Formula; Symmetry; System; Functional; Remark; Result
SbV6Zn; Pm-3; -; DFT-PBEsol; -; average DOS within approximately ±0.2 eV of the Fermi level 1.721 states/eV per atom
In2GaAlP4; Cm; -3.6% biaxial strain in the (100) plane; DFT-r2SCAN; -; "cell length a 13.62 Å; lattice constant b 3.873 Å; c-axis lattice parameter 6.706 Å; density 4.286 g/cm^3; average distance from each atom to its closest neighbor 2.382 Å; minimum first-shell distance around In 2.467 Å"
HfN3NbZr; P3m1; -; rev-vdW-DF2; -; average DOS within approximately ±0.2 eV of the Fermi level 0.346 states/eV per atom
Al2InSb4Ti; I-4; -; BLYP; doubtful: it includes the strain energy of another functional's geometry; formation energy per atom -0.20 eV per atom
Cd3Se4Sn; I-42m; +2% uniaxial strain along [100], other dimensions held; DFT-HSE06; -; computed band-gap energy 1.57 eV
AlGa3P2Sb2; R3m; -; SevenNet-0 (machine-learned potential); -; bulk modulus K 48 GPa
W4Nb3Mo; Cm; +0.75% biaxial strain in the (001) plane; r2SCAN+D3(BJ); -; average volume per atom 16.4 Å^3/atom
Ba3Nb2O9Sr; P-3m1; -; r2SCAN+D3(BJ); -; "relative permittivity εr (electronic contribution, averaged over directions) 4.263; long-wavelength index of refraction (isotropic average) 2.065; birefringence n∥ − n⊥ relative to the optic axis -0.075"
AuSi; Immm; -; DFT-HSE06; without LO-TO splitting; highest phonon wavenumber at q = 0 (without LO–TO splitting) 421 1/cm
Ga5ZnZr2; Cmmm; -; PET-MAD-S 1.6 (machine-learned potential); -; average volume per atom 17.1 Å^3/atom
ordered CdS0.6Te0.4; I-4m2; -; DFT (LDA); -; average volume per atom 27.6 Å^3/atom
MgSe2Te3Zn4; R3m; -; DFT-HSE06; -; minimum optical phonon frequency ω_min at the Γ point (imaginary modes negative) 28.92 1/cm